{"compound": "PbSi3C4", "space_group": "P3m1", "system": "Ta substituting for Pb, 1 in 4", "method": "PBEsol", "remark": "doubtful: it includes the strain energy of another functional's geometry", "substitution energy [eV]": -3.52}
{"compound": "ilmenite-type MgSnO3", "system": "gallium substituting for magnesium, 1 in 8", "method": "r²SCAN", "remark": "doubtful: it includes the strain energy of another functional's geometry", "substitution energy [eV]": 3.88}
{"compound": "TiSn3S7Se", "space_group": "Cm", "system": "indium substituting for tin (next to 6 S), 1 in 6", "method": "PBEsol", "substitution energy [eV]": 0.50}
{"compound": "LiGaS2", "space_group": "P-3m1", "system": "bromine substituting for sulfur, 1 in 18", "method": "SevenNet-l3i5 (machine-learned potential)", "substitution energy [eV]": -0.35}
{"compound": "MoSTe", "space_group": "P-3m1", "system": "antimony substituting for tellurium, 1 in 8", "method": "PBE+D3(BJ)", "substitution energy [eV]": 0.68}
{"compound": "hexagonal GaTe", "space_group": "P63/mmc", "system": "Zn substituting for Ga, 1 in 16", "method": "PET-OMat-S (machine-learned potential)", "remark": "doubtful: it includes the strain energy of another functional's geometry", "substitution energy [eV]": 0.40}
{"compound": "Nb2MoN3", "space_group": "P-6m2", "system": "boron substituting for nitrogen (next to 3 Mo and 3 Nb), 1 in 12", "method": "PET-OMAD-S (machine-learned potential)", "substitution energy [eV]": 0.99}
{"compound": "LuCoGa5", "space_group": "P4/mmm", "system": "tin substituting for gallium (3-fold site), 1 in 20", "method": "PBE", "substitution energy [eV]": 0.67}